First-principles data

Y2Re4Si2BC (C2/m, no. 12); PBE (remark: doubtful: the cell and its end members may not have kept one structure); mixing energy relative to YRe2SiC and YRe2SiB in the Cmcm structure -12.96 meV atom⁻¹